Simulation summary

| compound | space group | case | theory | maximum local magnetic moment (r2SCAN+U+V) [μ_B] |
|---|---|---|---|---|
| trigonal Cs$_{3}$Fe$_{2}$Cl$_{9}$ | #164 | element: Fe | r²SCAN+U+V (U and V by linear response) | 4.04 |
| Mn2CrI6 | P21/c | element: Cr | r²SCAN+U+V (U and V by linear response) | 4.69 |
| tetragonal RbCu$_{2}$TaO$_{5}$ | #123 | element: Cu | r²SCAN+U+V (U and V by linear response) | 0.71 |
| orthorhombic RbMnWBr$_{6}$ | #51 | element: W | r²SCAN+U+V (U and V by linear response) | 4.59 |
| orthorhombic NaMnF$_{5}$ | #71 | element: Mn | r²SCAN+U+V (U and V by linear response) | 2.44 |
| VOF | P41212 | element: V | r²SCAN+U+V (U and V by linear response) | 1.54 |
| CdMnS2 | P3m1 | element: Mn | r²SCAN+U+V (U and V by linear response) | 4.41 |
| orthorhombic CsNiWCl$_{6}$ | #51 | element: W | r²SCAN+U+V (U and V by linear response) | 1.82 |
| monoclinic ScVO$_{3}$ | #9 | element: V | r²SCAN+U+V (U and V by linear response) | 1.55 |
| cubic RbPdCrF$_{6}$ | #216 | element: Pd | r²SCAN+U+V (U and V by linear response) | 2.48 |
| AgPdF3 | Imma | element: Pd | r²SCAN+U+V (U and V by linear response) | 1.45 |
| tetragonal K$_{2}$NiPdF$_{6}$ | #127 | element: Pd | r²SCAN+U+V (U and V by linear response) | 1.76 |
| tetragonal Sr$_{2}$CoO$_{2}$Cl$_{2}$ | #139 | element: Co | r²SCAN+U+V (U and V by linear response) | 2.55 |
| CoMn2F6 | P-31m | element: Mn | r²SCAN+U+V (U and V by linear response) | 4.29 |
| NiMnCl4 | Fdd2 | element: Ni | r²SCAN+U+V (U and V by linear response) | 4.53 |
| orthorhombic Fe$_{2}$CrBr$_{6}$ | #58 | element: Cr | r²SCAN+U+V (U and V by linear response) | 3.70 |
| elpasolite Rb$_{2}$NaCrF$_{6}$ | - | element: Cr | r²SCAN+U+V (U and V by linear response) | 2.41 |
| elpasolite-type K$_{2}$LiFeF$_{6}$ | - | element: Fe | r²SCAN+U+V (U and V by linear response) | 4.03 |
| orthorhombic KVO$_{2}$ | #33 | element: V | r²SCAN+U+V (U and V by linear response) | 1.50 |
| rhombohedral FeF$_{3}$ | - | element: Fe | r²SCAN+U+V (U and V by linear response) | 4.10 |
| orthorhombic RbReN$_{3}$Cl$_{5}$ | #71 | element: Re | r²SCAN+U+V (U and V by linear response) | 1.19 |
| NaMn2AsS | P4mm | element: Mn | r²SCAN+U+V (U and V by linear response) | 4.30 |
| monoclinic ordered MnI$_{1.5}$Cl$_{0.5}$ | #5 | element: Mn | r²SCAN+U+V (U and V by linear response) | 4.41 |
| tetragonal ordered W$_{0.5}$Mo$_{0.5}$F$_{3}$ | #123 | element: Mo | r²SCAN+U+V (U and V by linear response) | 1.74 |
| monoclinic CoICl | #9 | element: Co | r²SCAN+U+V (U and V by linear response) | 2.65 |
| Li4Fe3WO8 | C2 | element: Fe | r²SCAN+U+V (U and V by linear response) | 3.43 |
| monoclinic KCrCl$_{3}$ | #15 | element: Cr | r²SCAN+U+V (U and V by linear response) | 3.49 |
| rhombohedral Fe$_{2}$(SO$_{4}$)$_{3}$ | #148 | element: Fe | r²SCAN+U+V (U and V by linear response) | 4.13 |
| orthorhombic CrOF | #31 | element: Cr | r²SCAN+U+V (U and V by linear response) | 2.39 |
| orthorhombic FeCl$_{2}$ | #58 | element: Fe | r²SCAN+U+V (U and V by linear response) | 3.66 |
| tetragonal CsFe$_{2}$OCl$_{5}$ | #123 | element: Fe | r²SCAN+U+V (U and V by linear response) | 3.62 |
| tetragonal KCuMnS$_{2}$ | #119 | element: Mn | r²SCAN+U+V (U and V by linear response) | 4.28 |